| Formula | System | Functional | Remark | Result |
|---|---|---|---|---|
| H-covered Si(001)-2×1 | band of the Si-H stretch of SiH2 bonded to two Si (4 modes per cell) at the reacting site before the step H* + H* → H2(g) (with both atoms from the first of two neighbouring top atoms that aren't dimerised (SiH-H and SiH-H); each site atom also has an outer H), 2.4 nm² cell | r²SCAN+rVV10 | - | mean length of the stretching bonds 1.490 Å; Cartesian force constant between the bond's two atoms (along the bond) 16.1 eV/Å² |
| α-cristobalite SiO<sub>2</sub>(101) with a single-silanol density of 4.9 nm⁻² | band of the symmetric Si-O stretch of O bonded to two Si (mixed with the skeletal bend at Si bonded to C and three O; motion of the slab's own bonds; one mode per cell) at the reacting site after the step O-H* + Si(nPr)(OMe)3 → O-Si(nPr)(OMe)2* + MeOH, simulation cell of 1.6 nm² | r²SCAN+rVV10 | the product may have lower forms | mean length of the stretching bonds 1.615 Å; Cartesian force constant between the bond's two atoms (along the bond) 26.3 eV/Å² |
| β-Si3N4(0001) with 6.0 NH2 and 6.0 NH per nm² | band of the N-H stretch of weakly hydrogen-bonded NH2 bonded to Si (one mode per cell) at the reacting site after the step N-HfCl3* + NH3 → N-HfCl2(NH2)* + HCl (earlier: HfCl4 binds at N-H and loses Cl as HCl), 1.5 nm² cell | rev-vdW-DF2 | the product may have lower forms | mean length of the stretching bonds 1.031 Å |